{"compound": "an O vacancy with added 2 H near the interface of amorphous HfO2 on amorphous SiO2", "system": "2.0 Å into the amorphous HfO2 from interface 1", "method": "HISS", "remark": "one site in one model; a metastable level in HSE06; the passivant doesn't stay bonded at the defect; the defect moves or rebonds away from this site; an unsure charge correction; the same calculation in HSE06 missed its lab check", "transition level above valence band of amorphous HfO2 (+4/+3) [eV]": 4.95, "transition level above valence band of amorphous HfO2 (+3/+2) [eV]": 1.20}
{"compound": "an O vacancy with added H near the interface of amorphous HfO2 on amorphous Al2O3", "system": "0.1 Å into the amorphous Al2O3 from interface 1", "method": "r2SCAN", "remark": "one site in one model; the glass itself may hold the carrier; the same calculation in HSE06 missed its lab check", "transition level above valence band of amorphous HfO2 (+1/-1) [eV]": 3.88}